{"compound": "rhombohedral Li4PCl", "space_group": "R-3m", "system": "(0001) biaxial strain, ε∥ = +2%, ε⊥ = 0", "method": "GW (G0W0 from PBE)", "calculated smallest direct gap [eV]": 1.905}
{"compound": "orthorhombic TiZrHf2O8", "space_group": "Amm2", "method": "GGA-PBEsol", "lattice constant a [Å]": 3.523, "lattice constant b [Å]": 7.032, "lattice constant c [Å]": 10.29, "density [g/cm³]": 8.129, "mean distance to the nearest neighbour [Å]": 2.001}